formula  space group  method  elastic shear modulus [GPa]  elastic modulus (E) [GPa]
cubic cesium aluminate  Fd-3m, cubic  DFT (r2SCAN)  53  137
orthorhombic TiGeSi  Fdd2, orthorhombic  DFT (r2SCAN)  106.4  253